Q: What does r2SCAN+U give for Cu11V6O26 [P-1, No. 2]?
A: The B0 is 79 GPa.

Task: estimate the r2SCAN result for ZrWB3 [Cmcm, No. 63].
Answer: B0 289 GPa

Task: estimate the r2SCAN result for NiIrSn [P63/mmc].
Answer: B0 215 GPa

Task: estimate the r2SCAN result for Th5Fe4OsC5H5 [P4_2/m, No. 84].
Answer: B0 150 GPa